T′-phase CuLa2O4, +1.2% shear strain between [100] and [001]
functional: DFT (PBEsol)
remark: doubtful
shear stress: 0.570 GPa

MgCu2SiSSe3 (Cm), Cm order with 50% unlike pairs
functional: PBEsol+U
remark: doubtful: it includes the strain energy of another functional's geometry
ΔE relative to the Cm ordered structure (67% unlike pairs): 21.25 meV atom⁻¹